crystal & symmetry & system & theory & remark & (+/2+) CTL above the VBM [eV] & (+/2+) CTL below the CBM [eV] & (0/+) CTL above the VBM [eV] & (0/+) CTL below the CBM [eV] \\
\hline
orthorhombic AgBaScSeTe₂ & No. 63 & missing Te atom (v_Te) & DD-RSH-CAM & further charges may be stable; By its imaginary polar vibration the perfect crystal would distort at 0 K, and these numbers are for the undistorted form & 0.74 & 0.69 & 0.83 & 0.60 \\